ZrSnS4 (space group P2/m)
functional: PET-OMat-S+D3(BJ) (machine-learned potential)
lowest q = 0 optical phonon frequency ν_opt (minus sign if imaginary): 50.35 cm-1

IrNiGaBi (010) surface (space group Pmn2_1, orthorhombic), 10.5 Å thick
functional: r2SCAN
average nearest-neighbour interatomic distance: 2.491 angstrom
separation of the film's two opposite outermost atomic planes: 8.394 angstrom
shortest interatomic distance d_min: 2.386 angstrom

RhCo (space group P63/mmc), (10-10) surface, 6.8 Å film
functional: vdW-DF2
magnetic moment: 1.19 μB per atom

TiCd (100) surface (space group P4/nmm, tetragonal), 5.7 Å thick
functional: PBEsol
electron work function: 3.78 eV

W2Mo2S7Se (space group Pm, monoclinic)
functional: LDA
calculated band gap: 0.72 eV

HfZrSiGeO8 (space group I-4, tetragonal), Nb incorporated on the Zr sublattice (Nb_Zr), 1 out of 4
functional: r2SCAN
total spin moment per cell: 1 μ_B
largest on-site spin moment: 0.576 μ_B

W2MoS6 (space group Cm), sheet, 3 layers
functional: PBE+D3(BJ)
remark: doubtful
E_vac − E_VBM: 5.23 eV

L10 NiCu (space group P4/mmm), (110) surface, 10.5 Å film
functional: LDA
remark: doubtful: it includes the strain energy of another functional's geometry
surface formation energy: 2.53 J m-2

NiB (nickel monoboride) (space group Cmcm, orthorhombic), Ag incorporated on the Ni sublattice (Ag_Ni), 1 out of 12
functional: PBEsol
average DOS within approximately ±0.4 eV of the Fermi level: 0.337 states/eV per atom

Th2Al5Pt (space group Amm2)
functional: PBEsol
B_0: 102 GPa

AlB5N6 (space group Cm, monoclinic), C incorporated on the N sublattice (C_N) (site 3 of 6), 1 out of 24
functional: LDA
lattice constant a: 13.84 angstrom
lattice parameter b: 2.611 angstrom
unit cell dimension c: 4.319 angstrom
mean distance between the dopant and its 4 nearest neighbours: 1.609 angstrom
volumetric strain based on volume per atom: 0.509 %

BaSrCl4 (space group P4/mmm, tetragonal)
functional: PBE
remark: doubtful: it includes the strain energy of another functional's geometry
E_form: -2.53 eV per atom

WIrO4 (001) surface (space group P2_1/c, monoclinic), 10.4 Å thick
functional: PBEsol
electron work function: 5.21 eV

HfSnS4, (110)-oriented film, thickness ≈ 8 Å, indexed as {100} in the underlying cubic cell, Te substituted for the outermost S
functional: HSE06@PBE
calculated smallest valence-to-conduction band gap at the same k-point: 1.064 eV

Hf2Ti2NbC3N2 (space group Imm2, orthorhombic)
functional: r2SCAN
calculated band gap: 0.00 eV

CoAlO3 (space group R-3, rhombohedral)
functional: PET-OMAD-S (machine-learned potential)
volume per atom: 8.5 Å^3/atom